InGaZnO4 (IGZO) (space group P2/m, #10), vacancy–hydrogen complex (V_O–H_i), Ga and Zn ordered in rows, charge +1, Cs symmetry, local vibrational mode: the highest of 3, mainly a stretch of Ga-H by RPBE at r²SCAN's lattice -> harmonic vibrational frequency (84-site supercell, single k-point) 1151 cm^-1
abstraction TiI4(g) + SiH3(g) → TiI3(g) + SiH3I(g) by CCSD(T)//ωB97X-D3(BJ) (remark: the same calculation in ωB97M-V missed its lab check on transition metals' reaction enthalpies) -> enthalpy of reaction at 298 K -60.5 kJ mol⁻¹
CuAl2 (copper dialuminide) (space group I4/mcm, #140), pair of carbon interstitials, structure: θ phase, supercell size: 96 sites by RPBE on rescaled r²SCAN geometries (remark: not checked against measurements) -> binding energy of the lowest-energy configuration found (positive = attractive) 0.402 eV
a 5-atom Cu cluster on Ru(0001), with a quarter layer of O in hcp hollows (2×2), unreacted with the surface by RPBE (remark: the same calculation in r2SCAN+rVV10 missed its lab check; rests on an intact structure that is metastable against reacting with the surface) -> energy of the heaped or upright form less the flat-lying form 0.29 eV
a-SiO2 with a surface OH coverage of 4.1 per nm², reaction APTES → SiC9H23NO3(H)* (in which the surface's O-H bond parts, with what it took from the surface in brackets; APTES = (3-aminopropyl)triethoxysilane), supercell area 1.45 nm², p_gas = 10 Pa by transition-state theory on optB88-vdW//r²SCAN+rVV10 (remark: r2SCAN+rVV10 missed its lab check on sticking probabilities; no saddle was found; one patch of a glass that a learned potential made; the slab has a lower form) -> log10 of the forward rate per site in s⁻¹ at 250 °C, ignoring the reverse reaction 4.2
bare (110) face of tungsten, Mo(CO)6 adsorbed on a full inhibitor layer of trimethoxy(propyl)silane (bound by Si(nPr)(OMe)3 → SiC5H13O2* + CH2O* + ½ H2; 2.0 per nm²), less one molecule per cell,, 1.48 nm² supercell by r²SCAN+rVV10 (remark: the reference layer relaxed to a lower form) -> minimum interatomic distance between O of the adsorbed molecule and W of the substrate surface 2.26 Å, elevation of the precursor's Mo above the highest non-hydrogen atom of the undisturbed layer -0.1 Å, adsorbate net charge from Bader analysis -0.22 e
polar orthorhombic (Pca21) ZrO2 with Gd on 6.25% of the cation sites and compensating vacancies on 1.56% of the O sites, clamped to the polar phase's (111) plane at 0% biaxial strain, in its own lowest orientation, one quasi-random Zr30Gd2O63 cell by DFT (PBEsol) (remark: not checked against measurements) -> shortest axis of the pseudocubic unit cell 5.084 Å, intermediate pseudocubic lattice parameter 5.116 Å, pseudocubic long-axis length 5.260 Å
monoclinic hafnium oxide, fluorine–nitrogen complex (F_O–N_i), charge 0, on the O site with 3 Hf at 2.04 to 2.14 Å, atom: O with 1 N at 1.51 Å and 3 Hf at 2.11 to 2.70 Å, part of the defect by PBEsol ΔSCF on r²SCAN geometries (remark: such values missed their lab check) -> O 1s BE shift referenced to the mean over O sites in the pristine host 1.05 eV
wurtzite AlN with Mg on 8.33% of the cation sites and Si on 8.33% of the cation sites, (0001) film at +3% biaxial strain, one quasi-random Al40Mg4Si4N48 cell by DFT (PBEsol) (remark: the same calculation in r2SCAN+rVV10 missed its lab check) -> high-frequency dielectric constant perpendicular to the c axis 4.68, ε∞,∥ 4.88
the reaction SiH3N(CH3)2* → SiH2N(CH3)2* + H* on Si-terminated CoSi2(111) precovered with 16.1 Si per nm², 1.12 nm² cell by optB88-vdW//rev-vdW-DF2 (remark: the same calculation in rev-vdW-DF2 missed its lab check on clean surfaces' barriers) -> activation energy (Ea) relative to the adsorbed reactant state 0.52 eV, apparent activation energy relative to the gas-phase reactant -0.30 eV
amorphous In-Ga-Zn oxide (In:Ga:Zn = 5:1:3), Zn atom (neighbours O at 1.96, 2.09, 2.22 and 2.29 Å; H at 1.68 Å; nearest metal Zn at 2.70 Å; 1.68 Å from the defect) at interstitial H (charge -1; as H on metal; nearest metals Zn at 1.7 Å, Zn at 1.8 Å, Zn at 1.9 Å, In at 3.3 Å and In at 3.3 Å) by HSE06 ΔSCF on r²SCAN geometries (remark: not checked against measurements; a learned potential made the glass; usually not the lowest form at this charge; without the cell's charged background, about 0.2 eV higher per unit of positive charge) -> Zn 2p binding energy relative to the average for zinc in the defect-free film 0.11 eV
La,Nb-codoped polar orthorhombic HfO2 (Pca2₁) with 3.12% La and 3.12% Nb on the cation sites, fully relaxed, single Hf30LaNbO64 SQS by DFT (r2SCAN) (remark: not checked against measurements) -> tr(ε∞)/3 4.76
gas-phase ion-pair formation e⁻ + EtOH → CH3CHOH⁺ + H⁻ + e⁻, parent molecule: ethanol by PBE0-D3(BJ)//ωB97X-D3(BJ) (remark: not checked against measurements) -> thermodynamic threshold energy at 0 K 9.98 eV
bcc Mo(110) / Al4-terminated Pnma Al3Ni(011) junction, written bottom/top, 8:1 surface unit cells matched, mismatch strain up to 2.2%, each crystal twisted by 12° from the previous one (close-packed rows) by DFT (r2SCAN) (remark: an idealized interface) -> interlayer separation at the Mo/Al3Ni interface, Mo underneath 2.16 Å, shortest cross-interface Mo-Al distance, bottom Mo to top Al3Ni 2.55 Å, shortest cross-interface Mo-Ni distance, bottom Mo to top Al3Ni 2.66 Å
O-atom transfer CuCl(g) + N2O(g) → CuOCl(g) + N2(g) by r²SCAN-D4//ωB97X-D3(BJ) (remark: the same calculation in ωB97M-V missed its lab check on transition metals' reaction enthalpies) -> enthalpy of reaction at 298 K -68.4 kJ mol⁻¹
H interstitial in amorphous Ga-Zn-O (Ga:Zn = 1:5), independent structural model 2 with 150 atoms by DD-PBE0 + transition-state theory with r²SCAN prefactors (remark: a learned potential made the glass; the activation energy is too high, to judge by measurements) -> Arrhenius activation energy of the defect diffusivity (q = +1, 100–400 °C) 1.29 eV, log10 D0 (cm²/s), q = +1, 100–400 °C -1.2
initially bare (100)-oriented MgO after a surface uptake of 5.7 × 10¹⁴ HCl/cm², 1.41 nm² surface cell by r²SCAN+rVV10 (remark: a rebuilt layer, which a real surface needn't reach) -> valence band maximum of the slab's upper half relative to vacuum -7.62 eV, conduction band minimum of the slab's upper half relative to vacuum -2.67 eV
a 5-atom Pt cluster on monolayer WS2, unreacted with the surface by rev-vdW-DF2 (remark: the same calculation in r2SCAN+rVV10 missed its lab check) -> energy of the heaped or upright form less the flat-lying form -1.30 eV
gas-phase reaction ReMe(CO)5 → ReMe(CO)4 + CO by a collision-limit estimate on r²SCAN-D4//PBE0-D3(BJ) (remark: not checked against measurements) -> log10 of the upper limit to the high-pressure-limit rate constant (s⁻¹) at 200 °C 0.4, log10 of the upper limit to the high-pressure-limit rate constant (s⁻¹) at 300 °C 3.6, log10 of the upper limit to the high-pressure-limit rate constant (s⁻¹) at 400 °C 5.9
Al segregant at the Ta-terminated Ir(111)/WC-type TaN(0001) coincidence interface, preferred site, area per solute 1.02 nm², surface cell ratio 16:13, relative rotation 13.9°, residual TaN strain 2.7% / 2.7% by DFT (r2SCAN) (remark: an idealized interface, with no sites tried inside the TaN) -> minimum Al-Ir distance from the solute 2.66 Å, Bader charge of solute Al 2.27 e, Voronoi cell volume of the Al solute 14.5 Å^3
P-4m2 Si3Ge with 7.5×10²⁰ As atoms/cm³ occupying 6.25% of the Ge positions, ordered alloy, periodically repeated neutral dopants, lattice constants fixed at the undoped r2SCAN values, no SOC by DFT (r2SCAN) (remark: the same calculation in HSE06 missed its lab check; the sampled k-points may miss some valleys) -> Fermi level relative to the valence band maximum 0.945 eV, m*_opt (electrons) 0.448 m₀, ħω_p 1.52 eV
wurtzite GaN co-doped with Ca (16.7% of cation sites) and Ti (16.7% of cation sites), (0001) growth plane, 0% biaxial strain, one quasi-random Ga32Ca8Ti8N48 simulation cell, free of domain walls by DFT (LDA) (remark: not checked against measurements) -> piezoelectric modulus e33 1.28 C/m2, piezoelectric modulus e31 -0.50 C/m2, piezoelectric modulus e15 -0.30 C/m2, clamped-film piezoelectric coefficient e31,f -1.11 C/m2
H-passivated Si(001)-(2×1) with nonrebonded SB step edges, reaction Ge2H6(g) + H* → GeH3* + GeH4(g) (exchange with a surface group; the molecule's Ge atom gives one of its own H atoms to the leaving group, and takes the surface's) at a surface Si atom at a step's edge, 4.73 nm² surface cell by RPBE//r²SCAN+rVV10 (remark: not checked against measurements) -> ΔE_ads before reaction (negative if bound) 0.23 eV, net reaction energy including product desorption, from separated reactants to separated products 0.35 eV, ΔE_rxn from the separated reactants to the adsorbed products, prior to desorption 0.50 eV, E_des of the gaseous product -0.15 eV
process VH(g) + e⁻ → V⁺(g) + H(g) + 2e⁻ by CCSD(T)//ωB97X-D3(BJ) (remark: not checked against measurements) -> thermodynamic threshold energy at 0 K 9.21 eV
wurtzite AlN co-doped with Mg (16.7% of cation sites) and Zr (16.7% of cation sites), (0001) growth plane, 0% biaxial strain, one quasi-random Al32Mg8Zr8N48 simulation cell, free of domain walls by r²SCAN+rVV10 (remark: not checked against measurements) -> second-order elastic constant C11 306 GPa, second-order elastic constant C12 140 GPa, second-order elastic constant C13 122 GPa, second-order elastic constant C33 233 GPa, second-order elastic constant C44 98 GPa
dissociation of adsorbed CH3NH into adsorbed CH3N and adsorbed H on the Ru/Si-terminated (110) surface of CsCl-type RuSi by harmonic transition-state theory on optB88-vdW//rev-vdW-DF2 (remark: the same calculation in rev-vdW-DF2 missed its lab check on barriers) -> log10 of the forward rate coefficient in s⁻¹ at 200 °C 3.8, log10 of the forward rate coefficient in s⁻¹ at 300 °C 5.4, log10 of the forward rate coefficient in s⁻¹ at 400 °C 6.6, log10 of the reverse rate coefficient in s⁻¹ per surface site at 300 °C, for unit coverages of the reacting species 2.9
freestanding (111)-oriented Hf0.5Zr0.5O2 thin film 5 cation layers thick, cut from the ferroelectric orthorhombic Pca2_1 phase, polar axis c, Hf and Zr in alternate planes, with 1 × (O replaced by N on the positive face and H⁺ added on the negative face) per 45 Å² cell by r²SCAN on r²SCAN+rVV10 geometries (remark: not checked against measurements; sensitive to the arrangement of H) -> vacuum level offset ΔE_vac (positive polar face minus negative polar face) 0.71 eV
Ga2O3 with an amorphous structure, Ga atom (bonded to 5 O; 3.95 Å from the defect) at interstitial H (charge +1; as a hydroxyl; nearest metals Ga at 2.4 Å, Ga at 2.4 Å, Ga at 2.7 Å, Ga at 2.7 Å and Ga at 2.7 Å) by HSE06 on r²SCAN geometries (remark: such values missed their lab check; a learned potential made the glass) -> ⁷¹Ga QCC (C_Q) 12.1 MHz
gas-phase dissociative electron attachment e⁻ + CoCl2(NHMe2) → CoCl2⁻ + HNMe2 by PBE0-D3(BJ)//ωB97X-D3(BJ) (remark: not checked against measurements) -> thermodynamic threshold energy at 0 K -1.10 eV
4H-silicon carbide, gold replacing silicon (Au_Si), global-minimum configuration found for each charge state by hybrid DFT (HSE06) (remark: not checked against measurements) -> ε(0/1-) − Ev 1.54 eV, rate of change with pressure of ET − EV for the (0/-1) level 3 meV/GPa, ∂(E_CBM − ε(0/-1))/∂P -1 meV/GPa
amorphous In-Ga-Zn oxide (In:Ga:Zn = 2:2:1), In atom (bonded to 6 O; 3.55 Å from the defect) at interstitial H (charge -1; as a hydroxyl; nearest metals In at 2.6 Å, In at 2.6 Å, In at 2.7 Å, Ga at 2.8 Å and In at 2.8 Å) by DFT (r2SCAN) (remark: not checked against measurements; a learned potential made the glass; it may ionize in a larger cell; metals trap two of the electrons, and in HSE06 such forms are almost never as stable as charge +1; without the cell's charged background, about 0.2 eV higher per unit of positive charge; with the core hole its sign may differ) -> initial-state chemical shift of the In 1s binding energy from its mean in the defect-free film -0.29 eV, In 1s BE shift (initial state only, same atom, defective minus pristine) 0.00 eV
gas-phase dissociation Ir(CNMe) → Ir + CNMe, CNMe: methyl isocyanide by ωB97M-V//ωB97X-D3(BJ) (remark: not checked against measurements) -> energy required to break the bond at T = 0 K 2.52 eV